Compound & Symmetry & Functional & Result \\
\hline
ScAsS & Pnma & r2SCAN & ⟨q_Bader⟩(Sc) 1.77 e; ⟨q_Bader⟩(As) -0.51 e; ⟨q_Bader⟩(S) -1.26 e \\
BaSc₂Pt₂ & I4/mmm & r2SCAN & ⟨q_Bader⟩(Ba) 1.19 e; ⟨q_Bader⟩(Sc) 1.49 e; ⟨q_Bader⟩(Pt) -2.08 e \\
iron(II) fluoride (FeF₂) & Pbcn & r²SCAN+U & ⟨q_Bader⟩(Fe) 1.61 e; ⟨q_Bader⟩(F) -0.81 e \\
BaTiCuAs₂ & I-4m2 & r2SCAN & ⟨q_Bader⟩(Ba) 1.34 e; ⟨q_Bader⟩(Ti) 1.39 e; ⟨q_Bader⟩(Cu) -0.02 e; ⟨q_Bader⟩(As) -1.36 e \\
Na2CaCoF6 & P21/c & r²SCAN+U & ⟨q_Bader⟩(Na) 0.91 e; ⟨q_Bader⟩(Ca) 1.66 e; ⟨q_Bader⟩(Co) 1.54 e; ⟨q_Bader⟩(F) -0.84 e \\
Y2ScHfN4 & P2/m & r2SCAN & ⟨q_Bader⟩(Y) 1.86 e; ⟨q_Bader⟩(Sc) 1.85 e; ⟨q_Bader⟩(Hf) 2.26 e; ⟨q_Bader⟩(N) -1.96 e \\
Ba3ScTi2O8 & P-3m1 & r²SCAN+U & ⟨q_Bader⟩(Ba) 1.56 e; ⟨q_Bader⟩(Sc) 2.00 e; ⟨q_Bader⟩(Ti) 2.11 e; ⟨q_Bader⟩(O) -1.36 e \\
Sc₄IrZn₃ & P4/mmm & r2SCAN & ⟨q_Bader⟩(Sc) 1.50 e; ⟨q_Bader⟩(Ir) -1.99 e; ⟨q_Bader⟩(Zn) -1.34 e \\
Sr3IrZn & Pmmn & r2SCAN & ⟨q_Bader⟩(Sr) 1.17 e; ⟨q_Bader⟩(Ir) -2.39 e; ⟨q_Bader⟩(Zn) -1.13 e \\
Rb3HTe & Pm-3m & r²SCAN+rVV10 & ⟨q_Bader⟩(Rb) 0.76 e; ⟨q_Bader⟩(H) -0.75 e; ⟨q_Bader⟩(Te) -1.52 e \\
Sr₂Ir₃PdSb₄ & P-4m2 & r2SCAN & ⟨q_Bader⟩(Sr) 1.43 e; ⟨q_Bader⟩(Ir) -1.15 e; ⟨q_Bader⟩(Pd) -0.50 e; ⟨q_Bader⟩(Sb) 0.28 e \\
MnPd₈Al₂ & C2/m & r2SCAN & ⟨q_Bader⟩(Mn) 0.95 e; ⟨q_Bader⟩(Pd) -0.60 e; ⟨q_Bader⟩(Al) 1.94 e \\
CaLaNi8B2 & P6/mmm & r2SCAN & ⟨q_Bader⟩(Ca) 1.33 e; ⟨q_Bader⟩(La) 1.41 e; ⟨q_Bader⟩(Ni) -0.27 e; ⟨q_Bader⟩(B) -0.30 e \\
magnesium thioaluminate (MgAl₂S₄) & R-3m & r²SCAN+rVV10 & ⟨q_Bader⟩(Mg) 1.70 e; ⟨q_Bader⟩(Al) 2.33 e; ⟨q_Bader⟩(S) -1.59 e \\
Na₂HgCdF₆ & P2₁/c & r2SCAN & ⟨q_Bader⟩(Na) 0.91 e; ⟨q_Bader⟩(Hg) 1.31 e; ⟨q_Bader⟩(Cd) 1.49 e; ⟨q_Bader⟩(F) -0.77 e \\
K₂CeGe₂O₆ & C2/m & r²SCAN+U & ⟨q_Bader⟩(K) 0.86 e; ⟨q_Bader⟩(Ce) 2.48 e; ⟨q_Bader⟩(Ge) 1.81 e; ⟨q_Bader⟩(O) -1.30 e \\
CuAu₄Zn₅ & P4/mmm & r2SCAN & ⟨q_Bader⟩(Cu) -0.08 e; ⟨q_Bader⟩(Au) -0.64 e; ⟨q_Bader⟩(Zn) 0.53 e \\
Ca6SiN2 & C2/m & r²SCAN+rVV10 & ⟨q_Bader⟩(Ca) 1.28 e; ⟨q_Bader⟩(Si) -2.96 e; ⟨q_Bader⟩(N) -2.17 e \\
C10H9Mo2N3O8 & P-1 & r²SCAN+rVV10 & ⟨q_Bader⟩(Mo) 2.79 e; ⟨q_Bader⟩(C) 0.40 e; ⟨q_Bader⟩(O) -1.04 e; ⟨q_Bader⟩(N) -0.95 e; ⟨q_Bader⟩(H) 0.17 e \\
BiPdS & P213 & r2SCAN & ⟨q_Bader⟩(Bi) 0.82 e; ⟨q_Bader⟩(Pd) -0.08 e; ⟨q_Bader⟩(S) -0.74 e \\
Pb₄HgF₁₀ & R-3m & r2SCAN & ⟨q_Bader⟩(Pb) 1.62 e; ⟨q_Bader⟩(Hg) 1.36 e; ⟨q_Bader⟩(F) -0.79 e \\
TiFeRhAl & F-43m & r2SCAN & ⟨q_Bader⟩(Ti) 1.45 e; ⟨q_Bader⟩(Fe) -0.97 e; ⟨q_Bader⟩(Rh) -2.31 e; ⟨q_Bader⟩(Al) 1.83 e \\
Sn3AsTeSe & P21/m & r²SCAN+rVV10 & ⟨q_Bader⟩(Sn) 0.76 e; ⟨q_Bader⟩(As) -0.80 e; ⟨q_Bader⟩(Te) -0.64 e; ⟨q_Bader⟩(Se) -0.86 e \\
ZrNb₂Pd₉ & I4/mmm & r2SCAN & ⟨q_Bader⟩(Zr) 1.79 e; ⟨q_Bader⟩(Nb) 1.50 e; ⟨q_Bader⟩(Pd) -0.53 e \\